Calculated properties

ordered Cd₀.₅Hg₀.₅Se₀.₅Te₀.₅ (P3m1) was studied in HSE, where its calculated Eg equals 0.16 eV.
Within PBE0@PBE, dirubidium telluride (Rb₂Te) (Fm3̄m) (cell parameters taken from K₂Te) is found to have a calculated Eg of 3.57 eV. Experiment gives unstrained Rb2Te (phase not stated) a band gap of 3.3 eV.